Crystal  System  Theory  Remark  r(N-Li) at the TS, bond formed [Å]  r(Al-F) at the TS, bond formed [Å]  Al-N separation at the saddle point (bond broken in the reaction) [Å]  F-Li separation at the saddle point (bond broken in the reaction) [Å]  Lower bound on the imaginary frequency of the transition state [cm⁻¹]
LiF(100)  ligand transfer F* + Al(NMe2)3 → NMe2* + AlF(NMe2)2, which hands NMe2 to a top Li atom (originally bonded to 5 F), 1.18 nm² cell  r2SCAN+rVV10  the saddle may be that of another motion  1.88  1.78  3.46  2.33  103